When trichloro(cyclopentadienyl)hafnium adsorbed on bare (110) face of tungsten (supercell area of 1.13 nm²) is calculated with transition-state theory on rev-vdW-DF2//r2SCAN+rVV10 (remark: this method missed its lab check on desorption; the adsorbed molecule has a nearly broken bond), the Arrhenius activation energy of molecular desorption at 250 °C is 2.77 eV, the log10 of the first-order rate constant for molecular desorption in s⁻¹ at 150 °C is -14.8, the log10 of the first-order rate constant for molecular desorption in s⁻¹ at 250 °C is -8.5, the log10 of the first-order rate constant for molecular desorption in s⁻¹ at 350 °C is -4.2 and the log10 of the first-order rate constant for molecular desorption in s⁻¹ at 450 °C is -1.1. When MoO2Cl2 adsorbed on a full inhibitor layer of butanoic acid (bound by nPrCOOH + NH2* → C4H7O2* + NH3; 4.3 per nm²), less one molecule per cell, on NH2/NH-terminated amorphous Si3N4 (4.3 NH2/nm², 4.3 NH/nm²) (supercell area of 1.16 nm²) is calculated with transition-state theory on optB88-vdW//r2SCAN+rVV10 (remark: not checked against measurements; one patch of a glass that a learned potential made; the slab has a lower form; with estimated vibrations), the Arrhenius activation energy of molecular desorption at 400 °C is 0.89 eV, the log10 of the first-order rate constant for molecular desorption in s⁻¹ at 250 °C is 9.2, the log10 of the first-order rate constant for molecular desorption in s⁻¹ at 400 °C is 11.2 and the log10 of the first-order rate constant for molecular desorption in s⁻¹ at 550 °C is 12.4.